A neutral Mg-on-Zn antisite (site 2 of 2) in Mg3CdZn2Se6 [P3m1] (36-atom cell, from the pure elements) was studied in SevenNet-l3i5+D3(BJ) (machine-learned potential), where its defect formation energy equals -1.2 eV.